Crystal, Space group, System, Method, Remark, Result
amorphous InGaZnO4, -, "O atom (bonded to 2 In and 1 Zn; 2.97 Å from the defect) at interstitial H (charge +1; as a hydroxyl; nearest metals Zn at 2.3 Å, In at 2.5 Å, In at 2.6 Å, Ga at 2.8 Å and Zn at 3.0 Å)", r2SCAN, "not checked against measurements; a learned potential made the glass; without the cell's charged background, about 0.2 eV higher per unit of positive charge; with the core hole its sign may differ", initial-state O 1s binding-energy shift (relative to its element's mean in the defect-free film) -0.23 eV; initial-state O 1s binding-energy shift (relative to the same atom without the defect) 0.05 eV
tetragonal PbTiO3(001) thin film (space group P4mm) with platinum (001) top and bottom electrodes shorted together, -, "17 cation planes thick, ending in TiO2, fcc Pt strained to fit the film, abrupt single-domain model, with Zr in place of all the outermost cations at its top interface, polarized away from the top interface", PBEsol on r²SCAN+rVV10 geometries, not checked against measurements, out-of-plane electric field in the film (negative if it opposes the polarization) -0.1 MV/cm
monoclinic HfO2, P2_1/c, "defect pair of a Mg-on-Hf substitution and interstitial H, charge -1, C1 symmetry, local vibrational mode: the highest of 3, mainly a stretch of O-H", HSE06 at r²SCAN's lattice, "rough, as the stretch pulls hard on its neighbours", harmonic wavenumber 3298 cm-1
clean (110) surface of tungsten, -, "reaction HfCp(NMe2)3 → C11H22HfN3* + H* (by C-H scission; HfCp(NMe2)3 = (cyclopentadienyl)tris(dimethylamido)hafnium) at a full inhibitor layer of trimethylamine (bound by NMe3 → C3H8N* + ½ H2; 3.4 per nm²), surface cell area 1.48 nm²", optB88-vdW//r²SCAN+rVV10, "not checked against measurements; the inhibitors move aside, over an unknown barrier", "transition-state energy (relative to the separated reactants) 0.84 eV; activation barrier (from the adsorbed state) 1.71 eV; shift of the transition-state energy by the inhibitor (inhibited less uninhibited surface, each at its best site) 3.36 eV"
amorphous In-Ga oxide (In:Ga = 1:2), -, "Ga atom (bonded to 4 O; to 5 O without the defect; 2.49 Å from the defect) at an O vacancy holding two H (charge +2; as one H on metal and a hydroxyl; the missing O was bonded to 1 In and 2 Ga; nearest metals Ga at 1.8 Å, In at 2.1 Å, Ga at 2.2 Å, In at 3.3 Å and Ga at 3.6 Å)", r2SCAN, "not checked against measurements; a learned potential made the glass; the structure isn't a minimum in HSE06; without the cell's charged background, about 0.2 eV higher per unit of positive charge; with the core hole its sign may differ", initial-state Ga 1s binding-energy shift (relative to its element's mean in the defect-free film) -0.06 eV; initial-state Ga 1s binding-energy shift (relative to the same atom without the defect) 0.16 eV
the gas-phase dissociation Ga(NEtMe)2⁻ → Ga(NEtMe) + NEtMe⁻, -, -, ωB97M-V//ωB97X-D3(BJ), not checked against measurements, dissociation energy at 0 K 2.08 eV
neutral Co atom interacting with a neutral Rb atom in vacuum, -, "lowest-energy state found, ratio of the interatomic potential to the unscreened nuclear repulsion", scalar-relativistic r²SCAN, not checked against measurements, screening function (0.25 Å apart) 0.177; screening function (0.3 Å apart) 0.141; screening function (0.35 Å apart) 0.109; screening function (0.4 Å apart) 0.0856; screening function (0.45 Å apart) 0.0691; screening function (0.5 Å apart) 0.0562
CH3OH* + O* → CH3O* + OH* on Mo(110), -, -, RPBE//rev-vdW-DF2, a lower minimum lies just before the saddle, activation barrier from the separately adsorbed reactants 0.40 eV
bare Ru(0001), -, "surface Ru atom (bonded to H and 9 Ru, and to Si of the adsorbate; 0.1 Å above the adsorbate-free surface's top heavy atom; one of 2 alike) beside reacted SiH2(NEt2)2 (split into C8H20N2Si (on Ru) and 2 × H (on Ru)), coverage 0.63 per nm²", r²SCAN ΔSCF on r²SCAN+rVV10 geometries, "its lab check passed, but had no case like this; other products may be lower", "core-level Ru 3d5/2 binding energy (from the Fermi level, calibrated to one measured line) 279.61 eV; core-level Ru 3d5/2 binding-energy shift (relative to the substrate's own line) -0.39 eV; initial-state part of the Ru 3d5/2 shift (relative to the substrate's own line) -0.40 eV; final-state (screening) part of the Ru 3d5/2 shift (relative to the substrate's own line) 0.01 eV"
transition state of the gas-phase addition Nb((CH3)3CN)(N(CH3)2)3 + HCl → Nb((CH3)3CNH)(N(CH3)2)3Cl, -, via the spin-singlet route, ωB97X-D3(BJ), -, magnitude of the imaginary frequency 929 cm-1; total Hirshfeld charge on the first reactant's atoms 0.24 e
gaseous GeHF3, -, name: trifluorogermane, binary-encounter-Bethe (BEB) theory on Hartree-Fock orbitals with an ωB97M-V threshold, not checked against measurements, total electron-impact ionization cross section at 200 eV 5.03 Å²; total electron-impact ionization cross section at 500 eV 3.32 Å²; total electron-impact ionization cross section at 1000 eV 2.11 Å²
CH3C(CH2)NCCH2 adsorbed on Si-terminated CoSi2(111), -, -, rev-vdW-DF2, -, shortest bond from adsorbate C to surface Si 1.98 Å; shortest bond from adsorbate C to surface Co 1.90 Å; shortest bond from adsorbate N to surface Si 1.84 Å; longest C-C bond length within the adsorbate 1.50 Å; longest C-N bond length within the adsorbate 1.42 Å
missing O atom near the interface of amorphous Al2O3 with amorphous InGaZnO4, -, "1.2 Å into the amorphous Al2O3 from interface 1, total charge +1, reaction: H in the O vacancy → the vacancy + H on a nearby anion", r²SCAN + harmonic transition-state theory, one path at one site in one model; the products have a lower arrangement; only H's modes are counted; no tunnelling; not checked against measurements, "kinetic isotope effect on the reverse rate, hydrogen over deuterium (at 125 °C) 4.7; kinetic isotope effect on the reverse rate, hydrogen over deuterium (at 400 °C) 2.7"
clean (100) surface of TiN, -, "reaction HfI4 → HfI3* + I*, surface cell area 1.16 nm²", r²SCAN+rVV10, -, Bader charge of the reacting Ti atom at the transition state 1.72 e; Bader charge of the reacting Hf atom at the transition state 1.77 e; Bader charge of the reacting I atom at the transition state -0.64 e
the gas-phase dissociative electron attachment e⁻ + Si(O)H → SiO + H⁻, -, -, ωB97M-V//ωB97X-D3(BJ), not checked against measurements, thermochemical threshold energy at 0 K 0.05 eV
amorphous InZnO_x (In/Zn = 1/3), -, "O atom (bonded to 1 In and 4 Zn at 1.99 to 2.31 Å), pristine, quenched model 3", r²SCAN with semicore states, such values missed their lab check; a learned potential made the glass, quadrupole coupling C_Q of ¹⁷O -1.20 MHz
"wz-AlN:Zn,W with 25% Zn and 8.33% W as percentages of all cation sites", -, "cell and ions relaxed to zero stress, one Al32Zn12W4N48 SQS cell, single ferroelectric domain", HSE06, not checked against measurements, "piezoelectric constant e33 1.27 C/m²; piezoelectric constant e31 -0.36 C/m²; piezoelectric constant e15 -0.24 C/m²; piezoelectric constant e31,f of a clamped film -0.79 C/m²"
diffusion of the Si self-interstitial along the coincidence interface of Si-terminated NiSi2(111) with Si-terminated 3C-SiC(111), -, "matched at 9:13 surface cells, rotated by 13.9°, SiC strained by 2.9% and 2.9%", PBEsol, "the same calculation in r2SCAN missed its lab check; an idealized interface; a path might leave an antisite behind; the defect's lowest form includes an antisite, and might come apart", "migration barrier in the easiest direction minus the bulk's 0.74 eV; migration barrier in the easiest direction minus the bulk's, plus the segregation energy -1.63 eV"
amorphous In-Ga-Zn oxide (In:Ga:Zn = 1:1:4), -, "Zn atom (neighbours O at 1.95, 1.96 and 1.97 Å; nearest metal Zn at 2.84 Å; 2.08 Å from the defect) with the most spin in its sphere at an O vacancy (charge +1; the missing O was bonded to 4 Zn; nearest metals Zn at 1.9 Å, Zn at 2.1 Å, Zn at 2.3 Å, Zn at 3.1 Å and In at 3.5 Å)", r2SCAN, a learned potential made the glass; this form is never the stable one in HSE06, net s spin on the atom (in its PAW sphere) 0.052 electrons; net p spin on the atom (in its PAW sphere) 0.051 electrons; net d spin on the atom (in its PAW sphere) 0.001 electrons
amorphous Al2O3 with 7.2×10¹⁴ OH/cm², -, "MoCl5 adsorbed on a full inhibitor layer of phenol (bound by phenol + OH* → C6H5O* + H2O; 3.6 per nm²), 1.11 nm² surface unit cell, gas-phase pressure of 10 Pa", transition-state theory on optB88-vdW//r²SCAN+rVV10, not checked against measurements; one patch of a glass that a learned potential made; the slab has a lower form; with estimated vibrations, "log10 of the equilibrium fractional coverage by the intact molecule, ignoring reactions (400 °C) -7.1"
the reaction Ta((CH3)3CN)(N(CH3)2)3(g) + 6 Al(CH3CH(CH2)CH3)3(g) → Al3Ta(s) + 3 Al(CH3CH(CH2)CH3)2(N(CH3)2)(g) + (CH3)3CNH2(g) + 5 CH3CH(CH3)CH3(g) + 7 CH3C(CH2)CH3(g), -, -, rev-vdW-DF2, "this method missed its lab check, putting depositions too far uphill", electronic reaction energy -0.54 eV; reaction free energy with each gas at 1 bar (200 °C) -7.28 eV; reaction free energy with each gas at 1 bar (300 °C) -8.61 eV; reaction free energy with each gas at 1 bar (400 °C) -9.92 eV
the aqueous cleavage of the Si-N bond of Si(NH2)F2-NHSiH3 (a cluster model of silicon nitride) by OH⁻, -, "3 further explicit waters, etchant at 1 mol/L, associative path", LC-ωPBE-D3(BJ)/SMD//B3LYP-D4, this method missed its lab check, Gibbs energy of the product complex relative to the separated reactants (25 °C) -58.6 kJ/mol
"CH2CCH_ad → CHCCH_ad + H_ad on IrSi (011) (Si-terminated, axes b < a < c)", -, -, RPBE//rev-vdW-DF2, not checked against measurements, reaction energy (each species adsorbed separately) 0.30 eV
Au, Fm-3m, "interstitial O, under 1 bar of O2, if no compound forms", r²SCAN+rVV10 on rescaled r²SCAN geometries, the same calculation in r2SCAN missed its lab check on heats of solution, log10 of the solubility in O atoms per host atom (100 °C) -20.0; log10 of the solubility in O atoms per host atom (400 °C) -13.0; log10 of the solubility in O atoms per host atom (800 °C) -9.6
non-crystalline In–Ga–Zn oxide with [In]:[Ga]:[Zn] = 2:1:1, -, "36 In atoms, pristine, quenched model 7", r2SCAN, "such values missed their lab check, which had only other elements; a learned potential made the glass", mean size of the quadrupole coupling C_Q of ¹¹⁵In (over all) 184 MHz; mean size of the quadrupole coupling C_Q of ¹¹⁵In (over the 3 bonded to 4 O) 271 MHz; mean size of the quadrupole coupling C_Q of ¹¹⁵In (over the 17 bonded to 5 O) 172 MHz; mean size of the quadrupole coupling C_Q of ¹¹⁵In (over the 16 bonded to 6 O) 182 MHz
amorphous In-Hf oxide (In:Hf = 5:1), -, -, r2SCAN, a learned potential made the glass; not checked against measurements, mean Bader charge of In 1.94 e; mean Bader charge of Hf 2.70 e; mean Bader charge of O -1.30 e
amorphous In-Ga-Zn oxide (In:Ga:Zn = 2:1:2), -, "O atom (neighbours Zn at 1.93 Å (which has 5 O), Zn at 1.95 Å (4 O), Zn at 1.97 Å (4 O)), defect-free, quenched sample 4, 1 eV broadening, energy scale calibrated to ZnO's measured peak", r²SCAN with half a core hole, not checked against measurements; a learned potential made the glass, peak cross-section of the O K-edge absorption (1st of 2 peaks) 1.35 Mb; peak cross-section of the O K-edge absorption (2nd of 2 peaks) 0.42 Mb
amorphous SiO2 with 4.1×10¹⁴ OH/cm², -, "reaction O-H* + Ru(EtCp)(dmpd) → O-Ru(EtCp)* + Hdmpd (Ru(EtCp)(dmpd) = (2,4-dimethylpentadienyl)(ethylcyclopentadienyl)ruthenium) at a full inhibitor layer of acetic acid (bound by AcOH + OH* → C2H3O2* + H2O; 3.4 per nm²), 1.45 nm² surface unit cell, gas-phase pressure of 10 Pa", transition-state theory on optB88-vdW//r²SCAN+rVV10, "not checked against measurements; crowded by its periodic images; from a constrained structure, not a true saddle; one patch of a glass that a learned potential made; the slab has a lower form; with estimated vibrations", "log10 of the net rate per site in s⁻¹, ignoring competing reactions (150 °C) -9.5; log10 of the net rate per site in s⁻¹, ignoring competing reactions (250 °C) -8.0; log10 of the net rate per site in s⁻¹, ignoring competing reactions (350 °C) -6.9"
the reaction SiH3Cl* → SiH3* + Cl* on Si-terminated tetragonal MoSi2(112) precovered with 16.9 Si per nm², -, 1.24 nm² cell, r²SCAN+rVV10//rev-vdW-DF2, not checked against measurements; the surface itself rearranges; the layer rearranges into a lower form than its reference; the layer has a lower arrangement that the search missed, reaction energy (each species adsorbed separately) -1.51 eV
gaseous C2H3F, -, name: fluoroethylene, ωB97X-D3(BJ), -, C-H bond length 1.083 Å; C-C distance 1.317 Å; C-F bond length 1.346 Å
reaction SiN(CH3)2* → N(CH3)2* + Si* on Si-terminated TiSi(210) (axes b < c < a), -, -, rev-vdW-DF2, not checked against measurements, reaction energy (each species adsorbed separately) 0.34 eV
gas-phase reaction SnH3(SiMe3) → SnH3 + SiMe3, -, -, PBE0-D3(BJ), -, Sn-Si distance to the leaving ligand in the reactant 2.573 Å; total Wiberg-Mayer bond order to the leaving ligand 0.92; relaxed force constant of the bond that breaks 133 N/m; Bader charge on the leaving ligand in the reactant 0.09 e; electronic dissociation energy to unrelaxed fragments 289 kJ/mol